- Cs2Li2GeO4 (P-1): r²SCAN formation enthalpy -1.98 eV atom⁻¹
- Br4CaNa2 (Fd-3m, cubic): GGA-PBE formation enthalpy -1.73 eV atom⁻¹
- P4S4Te (P1, triclinic): r2SCAN+D4 formation enthalpy -0.09 eV atom⁻¹
- pyrophanite (MnO3Ti) (R-3, rhombohedral): r2SCAN+U+rVV10 formation enthalpy -2.85 eV atom⁻¹; vs experiment: formation enthalpy -1358.6 kJ/mol (pyrophanite, 298.15 K)
- F4KV (Cmcm, orthorhombic): r2SCAN+U formation enthalpy -3.21 eV atom⁻¹
- BaV3Sb5 (Cmmm): r²SCAN formation enthalpy -0.41 eV atom⁻¹
- Ag2AlBS4 (I-4): r²SCAN formation enthalpy -0.61 eV atom⁻¹
- Ni2FeO4 (Fd-3m): r²SCAN formation enthalpy -1.36 eV atom⁻¹